When Ge1 Ru5 Si4 (space group P4/mmm) is calculated with r2SCAN, the states at the Fermi level is 0.14 per eV per atom.
We ran r2SCAN on La2Cu2Ag3 (space group C2/m) and found that its states at the Fermi level is 0.58 per eV per atom.
When Hf1 Ni6 Sc5 (space group Immm) is calculated with r2SCAN, the states at the Fermi level is 0.73 per eV per atom.
When La5 Pb3 Sb1 (space group P6<sub>3</sub>/mcm) is calculated with r2SCAN, the states at the Fermi level is 0.29 per eV per atom.
When B2 Co3 Nb1 (space group P6/mmm) is calculated with r2SCAN, the states at the Fermi level is 0.44 per eV per atom.
We ran r2SCAN on Ni1 Pt1 (space group Pmmn) and found that its states at the Fermi level is 1.11 per eV per atom.
When Al2 Ga1 Y2 (space group C2/m) is calculated with r2SCAN, the states at the Fermi level is 0.51 per eV per atom.
We ran r2SCAN on Ag3 Y3 Zn8 (space group Immm) and found that its states at the Fermi level is 0.49 per eV per atom.
When Ni9 Sb1 Zn2 (space group P4/mmm) is calculated with r2SCAN, the states at the Fermi level is 0.57 per eV per atom.
We ran r2SCAN on Cr3 Mg2 Ni1 S8 (space group R-3m) and found that its states at the Fermi level is 0.15 per eV per atom.
We ran r2SCAN on TiNbZnSn (space group Pmmm) and found that its states at the Fermi level is 0.48 per eV per atom.
We ran r2SCAN on As2 Cu2 Si1 Sn1 Zr2 (space group P-4m2) and found that its states at the Fermi level is 0.14 per eV per atom.
We ran r2SCAN on Lu5 Sn3 (space group P6<sub>3</sub>/mcm) and found that its states at the Fermi level is 0.50 per eV per atom.
When Ba1 In4 Pt3 (space group R-3m) is calculated with r2SCAN, the states at the Fermi level is 0.44 per eV per atom.
We ran r2SCAN on Ba2 Bi1 Ca1 O6 (space group R-3) and found that its states at the Fermi level is 0.60 per eV per atom.
We ran r2SCAN on La4 Pd5 Pt2 (space group P2/m) and found that its states at the Fermi level is 0.52 per eV per atom.